Compound & Symmetry & System & Theory & Remark & Hole mass (harmonic mean over directions) [m_e] & experiment \\
\hline
Ti$_{2}$N$_{2}$O & Cmc2$_{1}$ & +0.75% biaxial strain in the (010) plane & GLLB-SC & doubtful & 2.244 & - \\
Al2AsSb & R3m & - & r²SCAN+rVV10 & - & 0.224 & - \\
rock-salt SrSe & Fm-3m & +1.2% uniaxial strain along [001] & GLLB-SC & - & 0.524 & - \\
cubic cadmium(II) telluride & - & at 1 GPa & DFT-LDA & - & 0.142 & CdTe (zincblende, F-43m) at ambient pressure: hole mass = 0.66 m_e \\